Task: estimate the harmonic phonons (r2SCAN, with PBEsol+U's Born charges) result for Li2VHO2 (P-3m1).
Answer: zero-point energy by r2SCAN 83.9 meV per atom, top of the phonon spectrum by r2SCAN 1129 cm⁻¹, lowest phonon among the waves that double the cell (negative if imaginary) by r2SCAN 63 cm⁻¹, ratio of the lowest phonon gap's upper edge to its lower (1 if there is no gap) by r2SCAN 1, root-mean-square displacement of H along one axis at 0 K by r2SCAN 0.140 Å and mean frequency of H's phonons by r2SCAN 889 cm⁻¹